DFT results

r2SCAN+U predicts that Li11Mn5SbO18 (space group Fdd2) (remark: the magnetic order is undecided) has a maximum local moment m_max of 2.62 Bohr magnetons and a magnetization of 0.57 T.
r2SCAN+rVV10 gives K2CuCl3F (space group Amm2) a maximum local moment m_max of 0.59 Bohr magnetons, a magnetization of 0.00 T and a lowest energy among non-FM spin configurations, referenced to FM of -10 meV per magnetic atom.